Task: estimate the rev-vdW-DF2//r2SCAN+rVV10 result for the reaction MoCl5 → MoCl4* + Cl* at a full inhibitor layer of 3-hexyne (bound by hexyne → C6H9* + ½ H2; 3.2 per nm²), less one molecule per cell, on bare Ru(0001) (1.57 nm² cell) (remark: not checked against measurements; its electronic state is in doubt).
Answer: reaction energy (from the separated reactants to the adsorbed products) -3.32 eV

Task: estimate the RPBE//rev-vdW-DF2 result for the fragmentation of surface-bound Mo(N(CH3)2)2 into the adsorbates Mo(N(CH3)2) and N(CH3)2 on the molybdenum (111) face (remark: this method puts whole depositions too far uphill).
Answer: reaction energy (each species adsorbed separately) 0.20 eV